At the DFT (r2SCAN) level, trigonal Al3NPAs (P3m1, trigonal) (uniaxial strain ε = +2% along [1-100]) shows an average strain perpendicular to the loading direction of -0.627 %.

According to DFT (r2SCAN), wurtzite CdS (P63mc) (+2% uniaxial strain along [11-20]) has an average strain perpendicular to the loading direction of -0.752 %.

According to r2SCAN+D3(BJ), trigonal ZrSn2S4Se2 (P3m1, trigonal) (uniaxial strain ε = -1.5% along [11-20]) has an average strain perpendicular to the loading direction of 0.356 %.

At the DFT (r2SCAN) level, InGa2N3 (I-4m2) (+3% uniaxial strain along [001]) shows an average strain perpendicular to the loading direction of -1.073 %.

According to DFT (r2SCAN), rhombohedral InScAl3N5 (R3m, rhombohedral) (uniaxial strain ε = -1.2% along [0001]) has an average strain perpendicular to the loading direction of 0.271 %.

According to hybrid DFT (HSE06), rhombohedral Mg2Cd3Se3Te2 (R3m, rhombohedral) (uniaxial strain ε = -3.6% along [0001]) has an average strain perpendicular to the loading direction of 1.069 %.

According to DFT (r2SCAN), hexagonal Sc2TeSe (P-6m2, hexagonal) (uniaxial strain ε = +3% along [0001]) has an average strain perpendicular to the loading direction of -1.203 %.

At the DFT (r2SCAN) level, tetragonal Cs2SeF2Cl4 (I4/mmm, tetragonal) (uniaxial strain ε = +0.75% along [110]) shows an average strain perpendicular to the loading direction of -0.191 %.

According to DFT (r2SCAN), trigonal InAlP2 (P3m1, trigonal) (uniaxial strain ε = -2.25% along [0001]) has an average strain perpendicular to the loading direction of 0.487 %.

At the DFT (r2SCAN) level, La3LuO6 (P3m1) (+1.2% uniaxial strain along [0001]) shows an average strain perpendicular to the loading direction of -0.296 %.

According to DFT (r2SCAN), tetragonal Cs2AgCl7 (I4/mmm, tetragonal) (uniaxial strain ε = +0.8% along [001]) has an average strain perpendicular to the loading direction of -0.066 %.

At the DFT (r2SCAN) level, tetragonal AlBP2 (P-4m2, tetragonal) (uniaxial strain ε = -0.5% along [110]) shows an average strain perpendicular to the loading direction of 0.137 %.

According to DFT (PBEsol), hexagonal VFeSb (P6_3/mmc, hexagonal) (uniaxial strain ε = -1.5% along [1-100]) has an average strain perpendicular to the loading direction of 0.563 %.

At the DFT (PBEsol) level, SrSb2SnO6 (R3) (+1.5% uniaxial strain along [0001]) shows an average strain perpendicular to the loading direction of -0.050 %.

At the hybrid DFT (HSE06) level, β-beryllium oxide (uniaxial strain ε = +1% along [110]) shows an average strain perpendicular to the loading direction of -0.181 %.

At the hybrid DFT (HSE06) level, tetragonal AgZn2GaSe4 (I-42m, tetragonal) (uniaxial strain ε = -1.2% along [110]) shows an average strain perpendicular to the loading direction of 0.380 %.

According to DFT (r2SCAN), rhombohedral Ta4W (R-3m, rhombohedral) (uniaxial strain ε = -4.5% along [11-20]) has an average strain perpendicular to the loading direction of 1.770 %.

At the DFT (r2SCAN) level, MgO (P42/mnm) (-1% uniaxial strain along [110]) shows an average strain perpendicular to the loading direction of 0.231 %.

At the DFT (r2SCAN) level, trigonal GaAl2P2As (P3m1, trigonal) (uniaxial strain ε = +2% along [11-20]) shows an average strain perpendicular to the loading direction of -0.488 %.

According to r2SCAN+rVV10, r-boron nitride (uniaxial strain ε = +1% along [11-20]) has an average strain perpendicular to the loading direction of -0.099 %.

According to DFT (r2SCAN), tetragonal Sn3Ge2C (I-4m2, tetragonal) (uniaxial strain ε = +1% along [001]) has an average strain perpendicular to the loading direction of -0.299 %.

At the DFT (r2SCAN) level, beta-molybdenum digermanide (I4/mmm, tetragonal) (uniaxial strain ε = +1.6% along [001]) shows an average strain perpendicular to the loading direction of -0.303 %.

At the DFT (r2SCAN) level, rhombohedral Mg2Cu3S4Te (R3m, rhombohedral) (uniaxial strain ε = +1.5% along [0001]) shows an average strain perpendicular to the loading direction of -0.422 %.

At the DFT (r2SCAN) level, hexagonal ZrAgAl (P-6m2, hexagonal) (uniaxial strain ε = +0.75% along [0001]) shows an average strain perpendicular to the loading direction of -0.218 %.